DFT results

r²SCAN+rVV10 gives BeSe (beryllium selenide) (space group P6_3mc) a volume of 17.1 Å³ per atom.
r²SCAN predicts that Mn4Ni7Sn6 (space group Im-3m) has a volume of 15.9 Å³ per atom.
r²SCAN predicts that La2RhO4 (space group I4/mmm) has a volume of 14.4 Å³ per atom.
HSEsol predicts that Au7In8SbSe16 (space group Pm) has a volume of 29.1 Å³ per atom.
r²SCAN+rVV10 gives ReTe2 (rhenium ditelluride) (space group P-1) a volume of 25.9 Å³ per atom.
r²SCAN+U predicts that Ni3Cr2O6 (space group C2/m) has a volume of 9.7 Å³ per atom.
r²SCAN+rVV10 predicts that Sc6CoTe2 (space group P-62m) has a volume of 21.4 Å³ per atom.
r²SCAN gives Sc3Hf4Co4Cu3Sn3Sb4 (space group Imm2) a volume of 18.9 Å³ per atom.
r²SCAN+rVV10 predicts that KAlTe2 (space group I-42d) has a volume of 35.2 Å³ per atom.
r²SCAN+rVV10 predicts that Cs2Ba2Te3 (space group R-3m) has a volume of 47.1 Å³ per atom.
r²SCAN+U gives Ba2CaCrO6 (space group Ima2) a volume of 16.2 Å³ per atom.
r²SCAN gives Y4Pt9Al24 (space group P-1) a volume of 16.9 Å³ per atom.